Task: estimate the optB86b-vdW on r2SCAN geometries result for dissolved Mo in WC (P-6m2) (rich limits set by the pure elements or spontaneous vacancies, ignoring other compounds) (remark: the same calculation in r2SCAN missed its lab check).
Answer: equilibrium activation energy Q for diffusion via W vacancies in the W-rich limit, measured from its lowest-energy site 10.45 eV and equilibrium E_a for W-vacancy-assisted diffusion from the ground-state site, C-rich 9.95 eV